Computed values

crystal & symmetry & case & method & remark & surface formation energy [J/m2] \\
\hline
CeOsSi & P4/nmm & (001) surface plane & r2SCAN & - & 0.6 \\
NbGaAl2 & I-4m2 & (110) surface & r2SCAN & - & 1.9 \\
AcCo2Si2 & P21/c & (110) surface plane, without spin polarization & r2SCAN & - & 1.3 \\
CN2Zn & I-4m2 & (110) surface plane & r2SCAN & - & 0.7 \\
Pb3Cd2S3F4 & C2 & (10-3) surface & r2SCAN & - & 0.4 \\
As4PtTe8Ti8 & R-3m & (0001) surface plane & r2SCAN & - & 0.2 \\
MgIn30TcSe40S8 & P1 & (001) surface & r²SCAN+rVV10 & - & 0.4 \\
Ti2Fe4SnSi & P4/mmm & (111) surface & r2SCAN & - & 2.2 \\
Ca3Hf2O7 & Cmc21 & (010) surface plane & r2SCAN & - & 1.3 \\
B8Be6Mo6W & P63/m & (11-20) surface plane & r2SCAN & - & 2.9 \\
MoO6W & P21/c & (100) surface plane & r2SCAN & perhaps lowered by a distortion & 0.5 \\
t-BaF4Sn & - & (001) surface plane & r²SCAN+rVV10 & - & 0.2 \\
orthorhombic CoNdO3 & Pnma & (112) surface plane, without spin polarization & r2SCAN & - & 1.6 \\
Ni2YZr & Amm2 & (111) surface plane, without spin polarization & r2SCAN & - & 1.4 \\
BiClO2Sr & I4mm & (107) surface plane & r²SCAN+rVV10 & - & 0.5 \\
CuNiSb2 & Pnnm & (120) surface plane, without spin polarization & r2SCAN & - & 0.6 \\
Ge25Si14Sn & P-4 & (110) surface plane & r2SCAN & may be polar & 1.3 \\
Ge3MnMoNbZr3 & Pmn21 & (021) surface plane & r2SCAN & - & 2.1 \\
Mg2P4SiSn & Pc & (100) surface plane & r²SCAN+rVV10 & - & 0.9 \\
CaNbO3 & Pnma & (121) surface & r2SCAN & - & 1.4 \\
Ba3GaSb3 & Cmce & (100) surface plane & r²SCAN+rVV10 & - & 0.4 \\
GaIn4Mg10Na5Te20 & P21 & (10-2) surface plane & r²SCAN+rVV10 & may be polar & 0.4 \\
BrIn & Cmcm & (010) surface plane & r²SCAN+rVV10 & - & 0.2 \\
Ca2GaAl3O8 & Pm & (010) surface & r2SCAN & - & 1.1 \\